First-principles data

With HSE06, we obtain for Ru<sub>2</sub>RhNiAl<sub>4</sub> (#99) a G<sub>Hill</sub> of 123.3 GPa, an E<sub>Hill</sub> of 308.2 GPa, a c<sub>11</sub> of 369.9 GPa, a c<sub>12</sub> of 122.4 GPa, a c<sub>13</sub> of 119.6 GPa and a c<sub>33</sub> of 387.0 GPa. Calculations on LiGaGeO4 (I-4) with PBEsol yield a G<sub>Hill</sub> of 31.36 GPa, an E<sub>Hill</sub> of 79.90 GPa, a c<sub>11</sub> of 74.04 GPa, a c<sub>12</sub> of 37.66 GPa and a c<sub>13</sub> of 56.66 GPa. With PBEsol, we obtain for vacancy-ordered double perovskite Cs<sub>2</sub>SnCl<sub>6</sub> (#225) a G<sub>Hill</sub> of 6.37 GPa, an E<sub>Hill</sub> of 16.15 GPa, a c<sub>11</sub> of 17.89 GPa, a c<sub>12</sub> of 8.41 GPa and a c<sub>44</sub> of 7.77 GPa. Calculations on MgCdZn4Te6 (P3m1) with PET-OMat-S+D3(BJ) (machine-learned potential) yield a G<sub>Hill</sub> of 17.03 GPa, an E<sub>Hill</sub> of 45.19 GPa, a c<sub>11</sub> of 66.23 GPa, a c<sub>12</sub> of 34.58 GPa, a c<sub>13</sub> of 25.41 GPa and a c<sub>33</sub> of 88.65 GPa. With BEEF-vdW, we obtain for AlS<sub>2</sub> (#2) a G<sub>Hill</sub> of 9.37 GPa, an E<sub>Hill</sub> of 23.54 GPa and a polycrystalline Poisson's ratio ν (Hill average) of 0.256. With rev-vdW-DF2, we obtain for SrCl<sub>2</sub> (#166) a G<sub>Hill</sub> of 8.00 GPa, an E<sub>Hill</sub> of 21.07 GPa, a c<sub>11</sub> of 42.20 GPa, a c<sub>12</sub> of 17.47 GPa and a c<sub>13</sub> of 14.83 GPa. Experiment gives SrCl2 (fluorite, Fm-3m) a shear modulus of 14.41 GPa (single crystal, 298 K, isotropic Hill average from single-crystal elastic constants, Brillouin scattering). Calculations on La6Sb3PSe2 (C2/m) with MACE-MPA-0 (machine-learned potential) yield a G<sub>Hill</sub> of 33.31 GPa, an E<sub>Hill</sub> of 83.77 GPa, a polycrystalline Poisson's ratio ν (Hill average) of 0.257, a v<sub>L</sub> (polycrystal) of 4.089 km/s, a transverse sound velocity v<sub>t</sub> of the polycrystalline aggregate of 2.338 km/s and a Debye temperature Θ<sub>D</sub> from the average sound velocity of 244.9 K. Calculations on Na<sub>6</sub>H<sub>4</sub>ClF (#12) with PET-MAD-S 1.6 (machine-learned potential) yield a G<sub>Hill</sub> of 17.64 GPa, an E<sub>Hill</sub> of 42.19 GPa, a polycrystalline Poisson's ratio ν (Hill average) of 0.196, a v<sub>L</sub> (polycrystal) of 5.105 km/s, a transverse sound velocity v<sub>t</sub> of the polycrystalline aggregate of 3.140 km/s and a Debye temperature Θ<sub>D</sub> from the average sound velocity of 416.5 K. Calculations on CrSO<sub>6</sub> (#123) with CHGNet 0.3.0 (machine-learned potential) yield a G<sub>Hill</sub> of 59.14 GPa, an E<sub>Hill</sub> of 149.6 GPa, a c<sub>11</sub> of 347.3 GPa, a c<sub>12</sub> of -2.69 GPa, a c<sub>13</sub> of -18.54 GPa and a c<sub>33</sub> of 339.5 GPa. Calculations on CsLi<sub>2</sub>Cl<sub>3</sub> (#115) (using the CsLi<sub>2</sub>Br<sub>3</sub> cell parameters) with r2SCAN yield a G<sub>Hill</sub> of 7.12 GPa, an E<sub>Hill</sub> of 17.05 GPa, a c<sub>11</sub> of 23.01 GPa, a c<sub>12</sub> of 0.18 GPa and a c<sub>13</sub> of 5.27 GPa. Calculations on TaTi<sub>4</sub>W<sub>5</sub> (#123) with EAM (force field) yield a G<sub>Hill</sub> of 99.83 GPa, an E<sub>Hill</sub> of 261.6 GPa, a c<sub>11</sub> of 326.8 GPa, a c<sub>12</sub> of 182.4 GPa, a c<sub>13</sub> of 180.9 GPa and a c<sub>33</sub> of 323.9 GPa. With SOGGA, we obtain for Co<sub>2</sub>WSi<sub>3</sub> (#115) a G<sub>Hill</sub> of 111.5 GPa, an E<sub>Hill</sub> of 286.6 GPa, a c<sub>11</sub> of 399.1 GPa, a c<sub>12</sub> of 114.0 GPa, a c<sub>13</sub> of 150.2 GPa and a c<sub>33</sub> of 378.1 GPa. Calculations on Li2HgSiS2Se2 (Fmm2) with PBEsol yield a G<sub>Hill</sub> of 16.02 GPa, an E<sub>Hill</sub> of 42.46 GPa, a polycrystalline Poisson's ratio ν (Hill average) of 0.325, a v<sub>L</sub> (polycrystal) of 3.745 km/s and a transverse sound velocity v<sub>t</sub> of the polycrystalline aggregate of 1.907 km/s. Calculations on Cs<sub>4</sub>RbAuO<sub>2</sub>S (#123) with r2SCAN yield a G<sub>Hill</sub> of 8.85 GPa, an E<sub>Hill</sub> of 23.48 GPa, a c<sub>11</sub> of 39.61 GPa, a c<sub>12</sub> of 9.03 GPa and a c<sub>13</sub> of 13.54 GPa. With rev-vdW-DF2, we obtain for H<sub>2</sub>Cd<sub>2</sub>O<sub>3</sub> (#164) a G<sub>Hill</sub> of 17.54 GPa, an E<sub>Hill</sub> of 47.54 GPa, a c<sub>11</sub> of 115.7 GPa, a c<sub>12</sub> of 55.77 GPa and a c<sub>13</sub> of 23.95 GPa. With MACE-MPA-0 (machine-learned potential), we obtain for Ta4Pd3Pt (Fmm2) a G<sub>Hill</sub> of 43.26 GPa, an E<sub>Hill</sub> of 121.4 GPa, a polycrystalline Poisson's ratio ν (Hill average) of 0.404, a v<sub>L</sub> (polycrystal) of 4.119 km/s, a transverse sound velocity v<sub>t</sub> of the polycrystalline aggregate of 1.655 km/s and a Debye temperature Θ<sub>D</sub> from the average sound velocity of 220.2 K.